Calculated properties

Be substituting for W in amorphous W2N, averaged over sites by RPBE on r2SCAN geometries (remark: not checked against measurements; a learned potential made the glass; only 2 sites gave a value; sites were chosen for an easy hop of the host's atom) → binding energy to a neighboring W vacancy (positive = attractive) 0.17 eV, ΔE_a vs W self-diffusion, vacancy hop (barrier difference − binding) -1.11 eV
Au substituting for W in amorphous W50Si20N30, averaged over sites by RPBE on r2SCAN geometries (remark: not checked against measurements; a learned potential made the glass; some hops differ from the host atom's; only 1 site gave a value; sites were chosen for an easy hop of the host's atom) → binding energy to a neighboring W vacancy (positive = attractive) 0.39 eV, ΔE_a vs W self-diffusion, vacancy hop (barrier difference − binding) -1.83 eV
Pt on W's site in amorphous W36Si14N50, mean over sites by PBEsol on r2SCAN geometries (remark: not checked against measurements; a learned potential made the glass; only 1 site gave a value; sites were chosen for an easy hop of the host's atom) → binding energy to a neighboring W vacancy (positive = attractive) 0.47 eV
Pd substituting for W in amorphous Ru46W28N26, averaged over sites by r²SCAN (remark: not checked against measurements; a learned potential made the glass; only 2 sites gave a value; sites were chosen for an easy hop of the host's atom) → binding energy to a neighboring W vacancy (positive = attractive) -0.11 eV
Sb substituting for W in amorphous Ta40W35Si25, averaged over sites by RPBE on r2SCAN geometries (remark: not checked against measurements; a learned potential made the glass; only 1 site gave a value; sites were chosen for an easy hop of the host's atom) → binding energy to a neighboring W vacancy (positive = attractive) 0.27 eV